DFT results

compound; space group; theory; result
NiSi2P3; Imm2; PBEsol+DMFT; "largest long-lived d-shell local moment in the paramagnetic state 0.096 μ_B; largest instantaneous d-shell moment m_inst 0.983 μ_B; quasiparticle mass renormalisation 1.253"
Cu2MnI4; I-42m; DFT (r2SCAN); formation enthalpy -0.59 eV/atom
CaAg2SnSe4; I-4; TASK; calculated smallest direct gap 1.472 eV
Ba2GaSi; Amm2; vdW-DF2; formation enthalpy -0.43 eV/atom